r²SCAN+SOC gives monoclinic Ca2Te2O7 (space group Cm) a spin splitting of the valence band of 5 meV, a conduction-electron spin splitting of 14 meV and a coefficient α of the linear-in-k spin splitting in the conduction band of 0.15 eV Å.

r²SCAN+rVV10 gives rhombohedral BaSrPtGe (space group R3m) a V_zz at the Ba nucleus of -4.76 ×10²¹ V/m², a Ba-site field-gradient asymmetry parameter of 0.00, a Ba quadrupolar coupling constant C_Q (absolute value) of 27.2 MHz, a highest Ba NQR frequency of 13.6 MHz, a V_zz at the Sr nucleus of 0.98 ×10²¹ V/m² and a Sr-site field-gradient asymmetry parameter of 0.00.

r²SCAN+SOC predicts that RaBAsO5 (space group P3121) has a spin splitting of the valence band of 0.00 meV and a conduction-electron spin splitting of 0.00 meV.

r2SCAN meta-GGA gives rhombohedral MgGa12Al6 (space group R-3) a bulk modulus B of 66 GPa.

r²SCAN+U gives Mn5W(PO4)6 (space group P1) a net spin moment of 0.08 Bohr magnetons per atom.

r²SCAN shifted to the HSE06 gap gives triclinic Cs2Pd(SO4)2 (space group P-1) a refractive index at 589 nm at 26° to the c axis of 1.56, a n (λ = 589 nm, E at 26° to b) of 1.68 and a real part of the refractive index at 589 nm with the electric field 25° off the a axis of 1.72.

r2SCAN meta-GGA gives PbTa4O11 (space group R32) a B/G of 4.22, a speed of longitudinal sound waves of 5.23 km/s, a transverse sound velocity of 2.22 km/s, a v_m of 2.51 km/s, a Debye temperature of 317 K and a lower limit of lattice thermal conductivity of 0.97 W m-1 K-1.

r²SCAN+U gives triclinic Ac2CoPuO8 (space group P-1) a Co-projected spin moment magnitude from a calculation with spin-orbit coupling of 1.73 μ_B, a Pu-projected spin moment magnitude from a calculation with spin-orbit coupling of 0.93 μ_B and a net spin moment μ_S from a spin-orbit calculation of 2.94 μB per formula unit.